Calculated properties

According to rVV10, a two-dimensional (2D) nanosheet of SnZnS2 (tin zinc sulfide) (space group No. 186) (4-layer slab) (remark: doubtful) has a vacuum work function of 3.46 eV. At the DFT-r2SCAN level, ReWCr10 intermetallic (space group No. 2) shows an atomic volume of 12.1 Å3/atom. According to DFT-r2SCAN, Ni-site Pd (Pd_Ni) in Rh3NiZn4 intermetallic (space group No. 123) (1/4 substitution) has a substitution energy of -0.64 eV. At the HSE12 level, a (11-20)-oriented CaLaPTe surface (space group No. 160) (film thickness 10.8 Å) shows a valence band maximum below the vacuum level of 4.34 eV. At the DFT-r2SCAN level, a neutral As-on-Ga antisite (site 4 of 8) in Ga8As7Sb (space group Pm) (32-atom cell, from the pure elements) shows a formation energy of 2.23 eV. According to vdW-DF2, T′-La2CuO4 (remark: doubtful: a missing or small moment may come from starting with too little spin, or none) has an average DOS within approximately ±0.4 eV of the Fermi level of 0.314 states/eV per atom. At the DFT-HSE06 level, a neutral Se-on-S antisite defect (Se_S) (site 1 of 2) in MnGa2S2Se2 (space group No. 1) (35-atom simulation cell) shows a mean outward relaxation of the nearest neighbours around the defect of 0.061 angstrom and a greatest distance moved by any host atom of 0.098 angstrom. According to SOGGA, Co2Pd3Ni2 (space group R3m) has an average DOS within approximately ±0.2 eV of the Fermi level of 1.228 states/eV per atom, a degree of spin polarisation around E_F of -70.54 % and a highest spin magnetic moment among all atomic sites of 1.939 μ_B.